Task: estimate the rev-vdW-DF2 result for (CH3)3CNH2* → (CH3)3CNH* + H* on Mo(110) already carrying 5.3 × 10¹⁴ I adatoms/cm² (supercell area of 1.12 nm²) (remark: the layer rearranges into a higher form than its reference, and a lower one may exist).
Answer: N-H distance in the transition state (breaking bond) 1.50 Å, magnitude of the transition state's imaginary frequency (rigid slab) 1262 cm-1, net Bader charge on the adsorbate in the transition state -0.36 e and zero-point correction to the forward barrier -0.22 eV